HSE06 hybrid DFT run on Si dangling bond (backed by two Si and one Ge) with added O near the interface of SiO2 on Si0.5Ge0.5(001) strained to Si, 0.8 Å into the Si0.5Ge0.5 from interface 2 (remark: one site in one model; the site was built around H, so may be tight; a lower structure may be missing; the passivant also bonds to other atoms; not checked against measurements) finished: energy gain on capture of a free O atom (positive if bound) without change of the charge state -1 = 6.06 eV, E_b vs. free O atom (E_F = E_V of Si0.5Ge0.5, positive when bound) = 5.65 eV, E_b vs. free O atom (E_F = E_v + E_g/2 in Si0.5Ge0.5, > 0 if bound) = 6.02 eV, binding energy relative to an isolated O atom with the Fermi level at the conduction band minimum of Si0.5Ge0.5 (positive = bound) = 6.06 eV
HSE06 hybrid DFT run on C dangling bond (backed by three C, a C on a Si site of the top layer) with added O near the interface of SiO2 on the polar faces of 4H-SiC (model 4), 1.1 Å into the 4H-SiC from interface 1, the Si face, (0001), of 4H-SiC against SiO2 (remark: one site in one model; the site was built around H, so may be tight; a lower structure may be missing; the defect moves or rebonds away from this site; its depth differs with its charge; not checked against measurements) finished: energy gain on capture of a free O atom (positive if bound) without change of the charge state -1 = 5.91 eV, oxygen binding energy referenced to the isolated atom in the n-type limit (Fermi energy at the CBM of 4H-SiC, positive if favorable) = 5.69 eV
r2SCAN meta-GGA run on a Ga dangling bond (backed by three N) with added O near the interface of Si3N4 on the polar faces of Al0.25Ga0.75N, 0.6 Å into the Al0.25Ga0.75N from interface 1, the metal face, (0001), of Al0.25Ga0.75N against Si3N4 (remark: one site in one model; the site was built around H, so may be tight; a lower structure may be missing; the passivant also bonds to other atoms; not checked against measurements) finished: E_b vs. free O atom (E_F = E_V of Al0.25Ga0.75N, positive when bound) = 3.34 eV, E_b vs. free O atom (E_F = E_v + E_g/2 in Al0.25Ga0.75N, > 0 if bound) = 6.24 eV